DFT results

PET-OMat-S (machine-learned potential) gives the cubic NbRhCoGa(110) surface [#216] (8.6 Å thick film) a surface formation energy of 1.7 J m⁻².

r2SCAN+SOC predicts that the hexagonal TiNbMo2N4(11-20) surface [#187] (7.1 Å thick film) has a surface formation energy of 2.7 J m⁻².

HISS predicts that the (100) surface of Sc5S2 [C2/c] (14.5 Å film) (remark: doubtful: it includes the strain energy of another functional's geometry) has a surface formation energy of 1.6 J m⁻².

DFT (LDA) gives the orthorhombic TiMnSb(010) surface [#62] (3.8 Å thick film) (remark: doubtful: it includes the strain energy of another functional's geometry) a surface formation energy of 1.5 J m⁻².

rSCAN predicts that the tetragonal Al2BP2As(100) surface [#119] (9.1 Å thick film) (remark: doubtful: it includes the strain energy of another functional's geometry) has a surface formation energy of 0.8 J m⁻².

PET-OMat-S (machine-learned potential) predicts that the (10-11) face of hexagonal uranium diboride (UB2) [#191] (11.0 Å thick film) has a surface formation energy of 2.0 J m⁻².

WC gives the (11-20) surface of BaAu6Ge [R-3m] (10.2 Å film) (remark: doubtful: it includes the strain energy of another functional's geometry) a surface formation energy of 1.0 J m⁻².

MACE-MPA-0 (machine-learned potential) gives the tetragonal YRh2Zn2(100) surface [#127] (10.8 Å thick film) a surface formation energy of 1.4 J m⁻².

r2SCAN+rVV10 gives the (001) surface of FeAlGe [P4/nmm] (10.9 Å film) a surface formation energy of 1.7 J m⁻².

HISS predicts that the (100) surface of PtNi2Ga [I-4m2] (3.7 Å film) (remark: doubtful: it includes the strain energy of another functional's geometry) has a surface formation energy of 2.0 J m⁻².

PET-OMat-S (machine-learned potential) predicts that the tetragonal SrCuMnGe2(100) surface [#119] (4.2 Å thick film) has a surface formation energy of 0.9 J m⁻².

WC gives the tetragonal TiMoN(110) surface [#109] (7.4 Å thick film) a surface formation energy of 3.1 J m⁻².